Computed values

[MACE-MPA-0 (machine-learned potential)] BaPbHfZrO6 [I-4]: formation energy = -3.1 eV/atom
[WC] BaFeF4 [Cmc2_1], spins ferromagnetic: largest spin moment on one atom = 3.622 μB [experiment: BaFeF4 (Cmc21): ordered moment = 4.1 μB (for Fe, 4.2 K)]
[PBE] Er2HoMn11C4 [Cmmm]: volume = 12 Å³/atom
[MS2] cubic perovskite SrSnO3, at 5 GPa: electron effective mass = 0.22 m_e